- chalcopyrite ZnSnAs2 (I-42d), +1.5% biaxial strain in the (001) plane: r2SCAN meta-GGA strain energy 3.200 meV per atom, average in-plane normal stress (+ tensile, − compressive) 1.363 GPa
- Pd3TeSSe4 (P3m1): HSE12s density of states within about 0.2 eV of the Fermi energy 0.318 states/eV per atom
- SnCd4Se2Te3 (R3m), in the SnGe4Se2Te3 lattice: GGA-PBEsol (remark: doubtful) density of states within about 0.2 eV of the Fermi energy 0.142 states/eV per atom
- Hf2TiPd4P4 (Pm), -2.25% axial strain in the [001] direction: GGA-PBEsol average volume per atom 15.6 Å³ per atom
- Li2CaAg2Sb2 (R-3m): r2SCAN meta-GGA average volume per atom 21.9 Å³ per atom
- Rb2TeAt6 (I4/m): PET-MAD-S 1.6 (machine-learned potential) average volume per atom 49.6 Å³ per atom
- Ti3MoCo2Si3 (Amm2), -2% (001) biaxial strain: HSE06 hybrid DFT density of states within about 0.2 eV of the Fermi energy 0.361 states/eV per atom, strain energy 12.98 meV per atom, average in-plane normal stress (+ tensile, − compressive) -8.067 GPa
- Ga2TaPO8 (Cmmm), at 6 GPa: r2SCAN meta-GGA compression modulus 267 GPa